Calculated properties

Calculations on intermetallic SmPt4Al6(10-10) (No. 187) with r2SCAN meta-GGA yield a specific surface energy of 1.50 J/m2.
Calculations on the (001) surface of Zn2TiO4 (I-42d) with r2SCAN meta-GGA yield a specific surface energy of 1.13 J/m2.
Calculations on TaTe7S16 (No. 166) with HSE06+D3 yield a volume per atom of 23.1 A^3/atom.
Calculations on the (010) facet of BiCd2AlO6 (bismuth cadmium aluminum oxide) (No. 14) with r²SCAN+rVV10 yield a specific surface energy of 1.50 J/m2.
With HSE06 hybrid DFT, we obtain for CuIn3As2Se2 (No. 115) a calculated smallest valence-to-conduction band separation at the same k-point of 0.47 eV.
Calculations on Cd on Ga's site in zinc-blende GaAs (F-43m) with a hydrogen-like model (on r²SCAN's band mass) (remark: a hydrogen-like estimate) yield an ionisation energy of the defect's deepest level with respect to the closer band edge of 0.03 eV and an E_A − E_V for Cd of 0.03 eV.
With r2SCAN meta-GGA, we obtain for the (102) facet of CeNiC2 (cerium nickel carbide) (No. 38) a specific surface energy of 1.38 J/m2.
With r²SCAN+rVV10, we obtain for LaRuSi3 (I4mm) a volume per atom of 18.0 A^3/atom.
Calculations on beta-B2O3 (No. 36) with an optimally tuned hybrid (PBE-based) yield a calculated smallest vertical gap minus fundamental gap at the optimally tuned hybrid level of 0.22 eV, a tuned fraction of short-range exact exchange of 37.9 % and a ⟨r²⟩ − ⟨r⟩² of the Wannier function used for tuning of 0.77 Å².
With r²SCAN+rVV10, we obtain for BaC2O2N4·3H2O(001) (No. 14) a specific surface energy of 0.39 J/m2.
Calculations on Ni2PdSb6 (P-31m) with r²SCAN+rVV10 yield a net magnetization of 0.00 μB per atom.
With r2SCAN meta-GGA, we obtain for the (100) surface of NaAl(AsO4)F (C2/c) a specific surface energy of 0.77 J/m2.
Calculations on KNaSmNbO5 (No. 129) with r2SCAN meta-GGA yield a ΔE_f of -2.92 eV atom⁻¹.
With G0W0 with spin-orbit coupling, we obtain for RbSb2Se4 (No. 2) a calculated E_gap of 1.69 eV.
With r2SCAN meta-GGA, we obtain for the (331) surface of Ti6Rh7Ga16 (Fm-3m) a specific surface energy of 1.48 J/m2.
Calculations on CsSnSe3 (cesium tin selenide) (No. 2) with r²SCAN+rVV10 yield a volume per atom of 33.8 A^3/atom.
Calculations on Y16Mo15O48Se (P-1) with r²SCAN+U yield a calculated E_gap of 0.97 eV.
Calculations on LaScNi2Si2 (lanthanum scandium nickel silicide) (No. 164) with r2SCAN meta-GGA yield a mean energy for a set of vacant lattice sites of 2.07 eV.
Calculations on LiBaYTe3 (Cmcm) with r²SCAN+rVV10 yield a shear elastic modulus of 20 GPa and a Young's modulus of elasticity of 52 GPa.
With r²SCANh, we obtain for HgZn15Ge16O48 (No. 146) a ΔE_f of -1.73 eV atom⁻¹.
With HSE06 hybrid DFT, we obtain for Gd5Ru2O12 (gadolinium ruthenium oxide) (No. 12) a calculated E_gap of 2.11 eV.
Calculations on the (103) facet of LaCdO (lanthanum cadmium oxide) (No. 129) with r2SCAN meta-GGA yield a specific surface energy of 0.72 J/m2.
Calculations on MgScGaO4 (R3m) with the study of doping limits (r²SCAN, against HSE06's band edges) yield an n-type doping limit below the conduction band minimum of 1.20 eV and a p-type doping limit relative to the valence band maximum of 2.60 eV.
With r2SCAN meta-GGA, we obtain for BaRh2P2 (I4/mmm) a bulk modulus B_0 of 94 GPa.